Simulation summary

Q: What does DD-PBE0 on HSE06 geometries give for a complex of a C dopant on an O site and a C dopant on an O site in alpha-alumina (charge -1, spin 1/2, about C1 symmetry, nucleus: Al with 5 O at 1.81 to 2.12 Å and 1 C at 1.99 Å, 1.99 Å from the atom with the most spin)?
A: The ²⁷Al CQ is -12.6 MHz and the Voronoi spin population of the atom is 0.012 electrons.

Task: estimate the HSE06 result for an O vacancy with added N near the interface of amorphous Al2O3 on amorphous InGaZnO4 (5.1 Å into the amorphous Al2O3 from interface 2) (remark: one site in one model; includes a wider rearrangement of the stack; a lower structure may be missing; the defect moves or rebonds away from this site; an unsure charge correction; not checked against measurements).
Answer: reaction energy of passivation with N2 as the atomic reservoir, EF at midgap of amorphous InGaZnO4 (negative if exothermic) 1.07 eV and passivation reaction energy with NH3 as source and 3/2 H2 as by-product, EF at mid-gap of amorphous InGaZnO4 (negative if exothermic) 2.18 eV

Task: estimate the HISS result for a V_O defect in the vicinity of the interface between Al2O3 and the In-terminated (001) surface of InAs (3.2 Å into the amorphous Al2O3 from interface 2, the lower cation-terminated (001) face of InAs against Al2O3, at a site bonded to 3 Al, Fermi level at the VBM of InAs, against O2 molecules) (remark: one site in one model; includes a wider rearrangement of the stack; a nearby site is lower; a lower state of another sort isn't counted; a lower structure may be missing; not checked against measurements).
Answer: E^f (q = +2) 1.79 eV

Task: estimate the DD-PBE0 on HSE06 geometries result for a complex of a Li dopant on a Zn site and a Cu dopant on a Zn site in wurtzite zinc oxide (charge -1, spin 1/2, about Cs symmetry, nucleus: O with 3 Zn at 1.95 to 1.96 Å and 1 Cu at 2.00 Å, 2.0 Å from the atom with the most spin) (remark: the sign means little, as η is near 1).
Answer: ¹⁷O quadrupole coupling constant -0.86 MHz